Computed values

1. Mo(110)-(2×1)-O (θ = 1/2, 3-fold hollow sites), surface Mo atom (bonded to O and 10 Mo, and to O and C of the adsorbate; 1.1 Å below the adsorbate-free surface's top heavy atom) beside intact adsorbed butanal, coverage 0.89 per nm²: RPBE ΔSCF on r2SCAN+rVV10 geometries (remark: its lab check passed, but had no case like this) core-level Mo 3d5/2 binding energy (from the Fermi level, calibrated to one measured line) 228.28 eV, core-level Mo 3d5/2 binding-energy shift (relative to the substrate's own line) 0.39 eV